[r²SCAN] ordered Ta0.5Nb0.5S3 (space group Pm): ΔE_f = -0.9 eV per atom
[r2SCAN+rVV10] HgTl3 (space group R-3m): largest principal value of the plasma frequency tensor = 9.15 eV, plasma frequency anisotropy (ω_p,max − ω_p,min) = 1.48 eV
[r²SCAN] Sn4In (space group Cmmm): photon-energy span of the hyperbolic band = 0.00 eV, chroma C* = 2, color coordinate L* = 93, a* = -1, b* = -2, lowest principal plasma energy = 8.49 eV
[r2SCAN+rVV10] AsSeI (space group P21/c): effective mass of electrons = 0.62 m0
[r²SCAN] Pb2Rb2Si4O11 (space group C2): static dielectric constant = 7
[r²SCAN] A15 IrMo3: mass density = 13.01 g/cm^3, formation energy with respect to competing phases = 75 meV atom⁻¹, atomization energy per atom = 6.10 eV per atom, density of states at the Fermi energy = 1.10 per eV per atom
[r²SCAN] BePt2 (space group Fm-3m): ΔE_f = -0.5 eV per atom
[r²SCAN] TiScH3 (space group P4/nmm) (remark: the magnetic order is undecided): net magnetic moment μ = 0.0 μB per atom